[r2SCAN+rVV10] EtCOOH adsorbed on TiN(111), with a full layer of NH in the places of the next N, coverage 1.08 per nm², intact (remark: an idealized termination): E_def(adsorbate) = 0.04 eV